Computed values

crystal, space group, theory, net magnetic moment [μB per atom], lab value
L12 Fe3Pt, Pm-3m, DFT-PBE, 2.2, "saturation moment per atom 2.2 μB (Cu3Au (L1_2) type, ordered, extrapolated to 0 K, magnetization)"